Simulation summary

When Ba2Pd6Sn3Sr [C2/m, No. 12] is calculated with DFT-PBEsol, the mean atomic volume is 25 A^3/atom. We ran DFT (r2SCAN) on Ca2CsRbSb2 [P4mm, No. 99] and found that its mean atomic volume is 43 A^3/atom. When CsMgAs [P4/nmm] is calculated with DFT (r2SCAN), the mean atomic volume is 31 A^3/atom. We ran DFT (r2SCAN) on As2Bi2TiZr3 [P3m1, No. 156] and found that its mean atomic volume is 22 A^3/atom. When AuFrS [Cmcm, No. 63] is calculated with DFT (r2SCAN), the mean atomic volume is 36 A^3/atom. We ran r2SCAN+D3(BJ) on AlGaMg3Se6 [R3m, No. 160] and found that its mean atomic volume is 24 A^3/atom. When AsNb8P7 [Cmm2, No. 35] (pressure: 3 GPa) is calculated with DFT-PBEsol, the mean atomic volume is 16 A^3/atom. We ran GFN1-xTB (tight binding) on Al4NPAs2 [Pm] and found that its mean atomic volume is 19 A^3/atom.